First-principles data

double perovskite Ba2SmSbO6 by DFT-HSE06 (remark: 4f levels left out) => calculated energy gap 5.71 eV
tetragonal barium tantalum sulfide Ba2TaS4 (I4/mmm, #139) by r²SCAN+rVV10 => magnetic moment 0.00 μB per atom